Calculated properties

We ran PET-OMAD-S+D3(BJ) (machine-learned potential) on monoclinic ordered RuGe$_{0.5}$Si$_{0.5}$ [P2$_{1}$] (+1.2% biaxial strain in the (010) plane) and found that its volume is 13.2 Å^3/atom. We ran PET-OMat-S (machine-learned potential) on tetragonal CoW$_{4}$Ta$_{5}$ [P4/mmm] and found that its ΔH$_{f}$ is -0.09 eV/atom. When orthorhombic ordered In$_{0.5}$Ga$_{0.25}$Al$_{0.25}$N [Amm2] (+1% uniaxial strain along [100]) is calculated with AK13, the calculated E$_{g}$ (direct) is 1.444 eV. When KNa2VO4 [I-42m] is calculated with PET-MAD-S 1.6 (machine-learned potential), the Hill-averaged shear modulus G$_{H}$ is 20.23 GPa, the Hill Young's modulus E$_{H}$ is 52.97 GPa, the second-order elastic constant C$_{11}$ is 107.6 GPa, the second-order elastic constant C$_{12}$ is 23.79 GPa, the second-order elastic constant C$_{13}$ is 34.43 GPa and the second-order elastic constant C$_{33}$ is 46.21 GPa.